NbMo3Se8 (space group Pmm2), Te substituting for Se (site 3 of 4), 1 in 16 by PBE+D3(BJ) -> substitutional energy 0.61 eV
NaMoO2 (space group R-3m), (11-20) surface plane, film 7.1 angstroms in thickness by DFT-PBEsol -> calculated electronic band gap 0.00 eV
BaMg4Si3 (space group P4/mmm), V_Si (q = 0) (8-fold site), 32-atom supercell by PBE+D4 -> average DOS within approximately ±0.4 eV of the Fermi level 0.254 states/eV per atom
Ag5HgSbO6 (space group P-31c), V_Ag (q = 0) (3-fold site), 26-atom supercell by r2SCANh (remark: doubtful) -> total spin magnetic moment of the cell 0.014 μB, highest spin moment of any atom 0.003 μB
Si6C5Ge (space group Cm), As_C (site 3 of 5), site fraction 1/15 by DFT-PBE -> lattice parameter along the a axis 10.99 Å, cell length b 3.240 Å, c-axis lattice parameter 9.679 Å, d_avg (doped site to nearest atom) 1.980 Å, relative variation of the volume per atom 4.164 %
BaCoNiAs2 (space group I-4m2), (100) surface, 6.1 Å film by DFT-PBE -> vacuum work function 3.45 eV
CoNiSi4 (space group Pmmn) by DFT-r2SCAN -> formation energy from the elements -0.43 eV atom⁻¹
AgNaBr2 (space group R-3m), Se_Br, site fraction 1/14 by DFT-HSE06 -> calculated largest energy gap near the Fermi level 2.336 eV, calculated gap between the highest occupied and lowest unoccupied levels 0.687 eV, total spin magnetic moment of the cell 1 μB, highest spin moment of any atom 0.317 μB